Simulation summary

## hydroxylated α-cristobalite SiO2(101) (single silanols, 4.9 OH/nm²), N atom (in C9H23HfN3; bonded to 2 C and Hf) of the adsorbed product of the step O-Hf(NEtMe)3* + H → O-Hf(NEtMe)2(NMeCHMe)* + H2 (earlier: Hf(NEtMe)4 binds at O-H and loses NEtMe as HNEtMe), surface coverage 0.61 nm⁻²
r2SCAN ΔSCF on r2SCAN+rVV10 geometries results
remark: its lab check passed, but had no case like this; the product may have lower forms
binding energy Eb of the nitrogen 1s level with respect to the vacuum level of the surface without adsorbates (calibrated to one measured line): 402.64 eV

## bare (0001) β-Si3N4, surface N atom (bonded to H and 2 Si; 0.3 Å below the adsorbate-free surface's top heavy atom) beside reacted HBr (split into Br (on Si) and H (on N)), surface coverage 0.67 nm⁻²
HSE06 ΔSCF on r2SCAN+rVV10 geometries results
remark: its lab check passed, but had no case like this; the surface is metastable, as it has a lower form; other products may be lower
binding energy Eb of the nitrogen 1s level with respect to the vacuum level of the surface without adsorbates (calibrated to one measured line): 403.52 eV
N 1s relative binding energy (substrate line set to zero): 0.86 eV